Simulation summary

hybrid DFT (HSE06) gives a Sb_Si-Se_Si pair in diamond cubic Si in Fd3̄m (μ_tot(q = +1) = 0 μB, μ_tot(q = 0) = 1 μB) (remark: it has rearranged away from the named sites; such barriers missed their lab check, and real ones can be far lower) a Marcus barrier for conduction-band electron capture by the +1 charge state of 0.02 eV.
hybrid DFT (HSE06) gives the Nᵢ defect in quartz (SiO₂) in P3₂21 (net magnetization 0 μB (q = -1), 1 μB (q = -2), metastable geometry for q = -1) (remark: a lower electronic state was found; one charge is never the lowest (negative U); one vibration describes it poorly; from an extrapolated curve; such barriers missed their lab check, and real ones can be far lower) a Marcus barrier for conduction-band electron capture by the -1 charge state of 0.41 eV, a hole capture barrier E_b (classical, CCD, initial charge state q = -2) of 2.45 eV and an E_b (Marcus), hole capture, q = -2 of 0.29 eV.
DD-r2SCAN gives the Os_Zr defect in monoclinic ZrO₂ in P2₁/c (net magnetization 0 μB (q = -2), 1 μB (q = -3), metastable geometry for q = -2) (remark: a lower electronic state was found; one charge is never the lowest (negative U); one vibration describes it poorly; from an extrapolated curve; such barriers missed their lab check, and real ones can be far lower) a Marcus barrier for conduction-band electron capture by the -2 charge state of 0.27 eV.
HISS predicts that B on Ga's site next to a vacancy of Ga in wurtzite GaN in P63mc (net spin 2 μB at charge +1 and 3 μB at charge 0) (remark: the same atoms are lower as another defect; may be a broken-symmetry spin state; the spin is unsure; other motions may carry the capture; such barriers missed their lab check, and real ones can be far lower) has a Marcus barrier for conduction-band electron capture by the +1 charge state of 1.63 eV.
DD-r2SCAN gives the Te_O defect in baddeleyite-type HfO₂ (on O bonded to 3 Hf at 2.08 Å on average, magnetization 1 μB per cell at charge +1 and 0 μB per cell at charge 0) (remark: it has rearranged away from the named sites; one charge is never the lowest (negative U); such barriers missed their lab check, and real ones can be far lower) a Marcus barrier for conduction-band electron capture by the +1 charge state of 1.35 eV.
HISS predicts that the P_N defect in β-Si₃N₄ (on N bonded to 3 Si at 1.73 Å on average, magnetization 0 μB per cell at charge +2 and 1 μB per cell at charge +1) (remark: one charge is never the lowest (negative U); such barriers missed their lab check, and real ones can be far lower) has a Marcus barrier for conduction-band electron capture by the +2 charge state of 0.73 eV, a hole capture barrier E_b (classical, CCD, initial charge state q = +1) of 0.03 eV and an E_b (Marcus), hole capture, q = +1 of 0.00 eV.
HISS gives the Irᵢ defect in 4H-SiC (μ_tot(q = +3) = 0 μB, μ_tot(q = +2) = 1 μB) (remark: one charge is never the lowest (negative U); such barriers missed their lab check, and real ones can be far lower) a Marcus barrier for conduction-band electron capture by the +3 charge state of 1.22 eV, a hole capture barrier E_b (classical, CCD, initial charge state q = +2) of 0.32 eV and an E_b (Marcus), hole capture, q = +2 of 0.52 eV.
DD-r2SCAN predicts that a B_Si-V_Ge pair in zinc-blende SiGe (chemically ordered alloy, total spin moment of 1 μ_B in the 0 charge state and 0 μ_B in the -1 charge state) (remark: the same atoms are lower as another defect; the spin is unsure; a lower electronic state was found; such barriers missed their lab check, and real ones can be far lower) has a Marcus barrier for conduction-band electron capture by the 0 charge state of 0.10 eV and an E_b (Marcus), hole capture, q = -1 of 0.03 eV.